Simulation summary

antifluorite magnesium germanide was studied in hybrid DFT (HSE06), where its computed minimum direct band gap equals 1.745 eV. In experiments on it, the smallest direct gap is 1.6 eV (fluorite, Γ15 to Γ1 transition, from optical spectra).

Within DFT (PBE), Hg2Zn2SeSTe2 [P3m1] is found to have a computed Eg of 0.00 eV.